Computed values

With r2SCAN, we obtain for tetragonal La₂Rh₄AgSn₃ [P4̄m2, No. 115] a mean La Bader volume of 22.4 Å3, a mean Rh Bader volume of 22.0 Å3, a mean Ag Bader volume of 19.3 Å3 and a mean Sn Bader volume of 20.8 Å3.